DFT results

Within PBEsol, a (101) film of Rh5Al (about 11 Å thick ({331} on the underlying cubic axes), with Ir for the outermost Rh) is found to have a mean distance to the nearest neighbour of 2.551 Å, a height between the outermost atoms of 9.595 Å and a distance from a replaced site to the nearest atom of the rest of the film of 2.473 Å.